The (001) surface of C7H8CuIN2O (P-1) (ending in H over H (out of CH), half a plane of C, C (out of CH), 2 H, C and H) was studied in r2SCAN+rVV10, where its specific surface energy equals 0.14 J/m².

a (10-10)-oriented LaPdAs surface (P63/mmc, hexagonal) (top layer PdAs, then 2 La) was studied in r2SCAN, where its specific surface energy equals 1.31 J/m².

Within r2SCAN, a (112)-oriented Nb2RhPt surface (I4/mmm, tetragonal) (top layer Nb2RhPt, then Nb2RhPt) is found to have a specific surface energy of 2.40 J/m².

The (103) surface of NbO2 (I41/amd) (ending in NbO over O) was studied in r2SCAN, where its specific surface energy equals 1.17 J/m².

The (110) surface of BaAl2Si3O4N4 (Cmc21) (ending in Ba over N) was studied in r2SCAN, where its specific surface energy equals 1.56 J/m².

a (100)-oriented CrV2S4 surface (C2/m, monoclinic) (top layer half a layer of Cr, then S) was studied in r2SCAN, where its specific surface energy equals 1.04 J/m².

a (10-14)-oriented calcite-type iron borate surface (top layer O, then FeBO) was studied in r2SCAN+U, where its specific surface energy equals 0.87 J/m².

a (010)-oriented Na2Cu5Si4O14 surface (P-1, triclinic) (top layer Cu, then CuO) was studied in r2SCAN, where its specific surface energy equals 0.89 J/m².

Within r2SCAN, a (100)-oriented Ag2GeSeS2 surface (Cmc21, orthorhombic) (top layer Ag, then S) is found to have a specific surface energy of 0.19 J/m².

Within r2SCAN, a (110)-oriented Ti2Ir surface (I4/mmm, tetragonal) (top layer Ti2Ir, then Ti2Ir) is found to have a specific surface energy of 2.30 J/m².

Within r2SCAN, a (010)-oriented MnFeAl12 surface (Amm2, orthorhombic) (top layer 4 Al, then MnFeAl4) is found to have a specific surface energy of 1.28 J/m².

Within r2SCAN, the (001) surface of NbRhGe (Pnma) (ending in Rh over Ge) is found to have a specific surface energy of 2.37 J/m².